Task: estimate the RPBE-D3//r²SCAN+rVV10 result for ZnMe2 adsorbed on bare α-Al2O3(0001) (molecular adsorption, coverage 0.73 nm⁻²) (remark: not checked against measurements; at best metastable, as a reacted form is lower in r2SCAN+rVV10).
Answer: ΔE_ads (negative means binding) -0.66 eV